{"compound": "ordered In0.625Al0.375N", "space_group": "C2/m, no. 12", "system": "ε_biax = +0.5% in the (010) plane", "method": "SCAN", "conduction-band effective mass [m0]": 0.16}
{"compound": "PbZnSSe", "space_group": "P3m1", "system": "at 6 GPa", "method": "WC", "conduction-band effective mass [m0]": 0.60}
{"compound": "Sc4InB2N7", "space_group": "Cm, no. 8", "method": "PBE", "conduction-band effective mass [m0]": 0.66}
{"compound": "titanium orthosilicate", "space_group": "Cmmm, no. 65", "method": "r²SCAN", "conduction-band effective mass [m0]": 0.92}
{"compound": "ordered Ba0.5Sr0.5Hf0.5Zr0.5O3", "space_group": "Pmmm, no. 47", "system": "+1% [001] uniaxial strain, lateral dimensions fixed", "method": "r²SCAN", "conduction-band effective mass [m0]": 0.51}
{"compound": "BaSnHf2O6", "space_group": "Pmm2, no. 25", "system": "+1.6% biaxial (001) strain at constant perpendicular cell length", "method": "r²SCAN", "conduction-band effective mass [m0]": 0.96}
{"compound": "lithium bismuthide", "space_group": "Fm-3m, no. 225", "system": "under 2 GPa", "method": "WC", "conduction-band effective mass [m0]": 0.35}
{"compound": "1T-tin disulfide", "system": "ε_biax = +0.8% in the (0001) plane", "method": "PBE+D3(BJ)", "conduction-band effective mass [m0]": 0.39}